Calculated properties

* K4CeDy3S8 (space group R-3m): r2SCAN+rVV10 electron effective mass in the ab plane 0.61 m0, me*[001] 0.80 m0
* Fe2Pd5Zn (space group Pbam): r²SCAN nearest-neighbour Pd–Zn distance 2.56 Å, nearest-neighbour Fe–Pd distance 2.63 Å
* ZrNbSi2 (space group Pmc2_1): r²SCAN 4d-projected local density of states at the Fermi level per eV per zirconium atom 0.57, 4d-projected local density of states at the Fermi level per eV per niobium atom 0.84, 3p-projected local density of states at the Fermi level per eV per silicon atom 0.12
* C24H30O18P6Tb2 (space group P-1): HSE (remark: 4f levels left out) calculated energy gap 4.9 eV
* CoCm2(SO4)2(TeO3)2 (space group P-1): r2SCAN+U 3d orbital population per Co atom (occupied states) 7.2, occupied Co 3d band center relative to the valence band maximum -2.29 eV, occupation number n_6d per Cm atom 1.1, occupied Cm 6d band center relative to the VBM -4.12 eV, occupation number n_5f per Cm atom 7.1, occupied Cm 5f band center relative to the VBM -1.05 eV
* CuNi2O4 (space group Fd-3m): r2SCAN+U spectral position of the reflectivity minimum 490 nm, reflectance at the dip minimum 17 %
* KOsOF4 (space group C2/m): r2SCAN shifted to the HSE06 gap calculated offset of the absorption onset above the band gap 0.06 eV, lowest photon energy with direct absorption coefficient α_dir ≥ 10 μm⁻¹ 2.72 eV, coefficient of direct absorption for 589 nm light 0.00 per μm, theoretical maximum power conversion efficiency of a 0.5 μm thick solar cell from direct absorption 10.5 %
* Pd7AuGe2 (space group I4/mmm): r²SCAN bulk modulus 162 GPa
* NdCo2In (space group Pmma): r²SCAN bulk resistivity times mean free path along the axis where the product is largest 30.6 ×10⁻¹⁶ Ω m², current spin polarization 44 %
* Pd5In6 (space group Immm): r²SCAN Re εr at 633 nm wavelength -5.0, ε″(633 nm) 9.7
* IrInGe (space group Pnma): r²SCAN N(EF) 0.42 per eV per atom
* Hf3Zr3RhSb2 (space group P-62m): r²SCAN elastic stiffness constant C11 223 GPa, elastic stiffness constant C12 92.1 GPa, elastic stiffness constant C13 84.6 GPa, elastic stiffness constant C33 195 GPa, elastic stiffness constant C44 87.5 GPa
* Nd2ZrSe5 (space group Pnma): r²SCAN bulk modulus 72 GPa
* Rb2PbHg2Se4 (space group C2/m): HSE calculated energy gap 1.5 eV
* C20H26Cl6N6O4Pu (space group P-1): r2SCAN+rVV10 V/N 11 Å³/atom
* CuGaAl (space group P42/mmc): r²SCAN unscreened free-electron (Drude) plasma energy 8.26 eV, smallest principal Drude plasma energy ħω_p 8.02 eV, lowest plasmon energy 15.06 eV, fraction of incident sunlight absorbed by an opaque specimen 27 %, daylight transmittance of a 10 nm film 16 %, width of the photon-energy range with hyperbolic dispersion 0.00 eV